First-principles data

Formula & System & Theory & Remark & Δ_rE for separately adsorbed species [eV] \\
\hline
transfer of one oxygen atom from HCOOH* to the surface, leaving CHOH*, on Ir(211) initially covered with 1.6 Cp rings/nm² & 1.82 nm² surface supercell & r2SCAN+rVV10//rev-vdW-DF2 & not checked against measurements & -0.69 \\